## bare TiN(100) compared with a-Si$_3$N$_4$ terminated by 4.3 NH$_2$ and 4.3 NH groups per nm², initial uptake of RuO4 after the inhibitor thiophene (100 Pa; a full layer wherever it stays), P$_{prec}$ = 10 Pa
transition-state theory on optB88-vdW//r2SCAN+rVV10 (no better than guessing on published processes) results
remark: r2SCAN+rVV10 missed its lab check on sticking probabilities; first steps on ideal surfaces, not a film's selectivity; one patch of a glass that a learned potential made; the slab has a lower form; this approach missed its lab check on selectivity
log10 of the uptake rate on TiN(100) over that on Si3N4 (150 °C): 7.9
log10 of the uptake rate on TiN(100) over that on Si3N4 (250 °C): 7.3